Calculated properties

At the r²SCAN level, orthorhombic LiSi₂N₃ in Cmc2₁, #36 shows an electron effective mass m* of 0.77 mₑ.

At the HSE06 with spin-orbit coupling where it matters level, 2H-MoSeS shows an electron effective mass m* of 0.71 mₑ.

According to r²SCAN, YZn2SbO6 in R3 has an electron effective mass m* of 0.33 mₑ.

According to r²SCAN, SnGeI4 in P21 has an electron effective mass m* of 0.33 mₑ.